Computed values

## RbAg₂H₃ (rubidium silver hydride) in Immm
r²SCAN+D4 results
conduction-band effective mass: 0.22 m_e

## BaSnTe2 in R-3m
DFT-PBEsol results
conduction-band effective mass: 0.20 m_e

## Rb3ScAl2Sb3H3 in R3
GAM results
conduction-band effective mass: 0.86 m_e

## PbCd₄Se₅ (lead cadmium selenide) in Imm2
PBEsol+D3(BJ) results
conduction-band effective mass: 0.53 m_e

## SrSWO6 in P3
rMS-RPBEl results
conduction-band effective mass: 1.54 m_e

## Ag₃NbS₄ (silver niobium sulfide) in I4̄3m
MGGAC results
conduction-band effective mass: 1.72 m_e

## AsNaSe₂ in R3̄m
mBEEF results
conduction-band effective mass: 0.18 m_e

## C₆HfSi₅ in R3
MS1 results
conduction-band effective mass: 0.47 m_e